Computed values

Task: estimate the SevenNet-l3i5+D3(BJ) (machine-learned potential) result for the (100) surface of TaAsO5 [P4/n] (6.6 Å film).
Answer: surface energy 1.06 J/m²